Relaxed structures from a DFT study of interstitial Mo in Zn4SeS3 (P-43m)

They can include metastable forms and reference structures, such as a clean host or a free molecule. Learned potentials proposed many of the starting structures, and made any amorphous part.

A periodic cell (MoS18Se6Zn24, charge -1, net moment 1 μB), relaxed in DD-RSH-CAM:
49
Lattice="-5.4591 -5.4591 5.4591 -5.4591 5.4591 5.4591 -5.4591 0 -10.9182" pbc="T T T"
Zn -6.87 -1.358 -9.502
Zn -6.875 1.387 -6.884
S -8.251 -2.868 -5.686
S -8.215 2.712 -5.527
Se -10.913 0.004 -5.431
Se -5.529 -0.006 -5.429
Zn -9.562 1.505 -4.075
Zn -9.622 -4.012 -4.007
Zn -4.116 1.353 -4.001
Zn -7.044 -1.161 -3.94
S -11.011 -2.683 -2.696
S -2.706 0.023 -2.706
S -10.968 2.766 -2.735
S -8.355 0.226 -2.604
Zn -8.679 -2.171 -2.174
Zn -12.287 1.303 -1.504
Zn -6.848 1.459 -1.396
Zn -3.982 -1.361 -1.33
Zn -9.589 4.025 -1.334
Zn -7.033 -3.957 -1.165
Se -5.49 -0.013 -0.012
Se -0.025 0.01 -0.008
S -8.121 2.789 -0.007
Se -10.941 0.038 0.051
S -8.355 -2.623 0.203
Zn -12.304 -1.483 1.342
Zn -9.292 1.279 1.307
Zn -6.827 -1.435 1.432
Zn -4.092 1.405 1.376
Zn -6.845 4.092 1.43
Mo -12.43 1.786 1.787
S -13.74 -0.22 2.634
S -10.912 -2.724 2.748
S -5.433 -2.746 2.728
S -2.772 0.016 2.711
S -10.487 2.657 2.693
S -5.466 2.731 2.732
S -8.089 -0.044 2.787
Zn -9.55 -1.353 4.036
Zn -6.853 -4.03 4.061
Zn -4.086 -1.373 4.056
Zn -6.839 1.415 4.092
S -8.236 -2.727 5.424
Se -10.957 0.033 5.448
S -8.156 2.725 5.505
Zn -6.883 -1.435 6.818
Zn -9.522 1.389 6.847
S -8.22 -0.053 8.119
Zn -9.532 -1.374 9.514
